Simulation summary

Compound	Space group	Theory	Remark	Energy of formation [eV per atom]
Sc6Ir3RuTl2	I4mm	SG4	-	-0.71
Cd4Bi	P-3m1	BEEF-vdW	-	0.05
CsRb2ReO4	I-4	r2SCAN meta-GGA	-	-1.81
SnPbSeTe	P6_3mc	r²SCAN+rVV10	-	-0.28
Cd2Hg2ZnTe5	R3m	PET-OMat-S (machine-learned potential)	-	-0.33
VRuIr2O8	Immm	SCAN	doubtful: it includes the strain energy of another functional's geometry	-1.45
CsMg4As3	P4/mmm	DFT-LDA	doubtful: it includes the strain energy of another functional's geometry	-0.68
Sr2H2BrI	P4mm	PBEsol+D3(BJ)	-	-1.79
TiMo3Ga2C2	P3m1	SevenNet-l3i5 (machine-learned potential)	-	-0.37
In2Ga3As3Bi2	R3m	HSE06 hybrid DFT	-	-0.19
ordered W0.75Mo0.25	Ama2	rMS-RPBEl	doubtful: it includes the strain energy of another functional's geometry	0.09
TiBiS2	P-6m2	TM	-	-1.04
Ag2AlBS4	I-4	r2SCAN meta-GGA	-	-0.64
Al5Ge	Cmmm	GGA-PBEsol	-	0.04
SrGe2Se3	P-3m1	r2SCAN meta-GGA	-	-0.80
Rb4NbO4	C2/m	HSE06 hybrid DFT	-	-1.58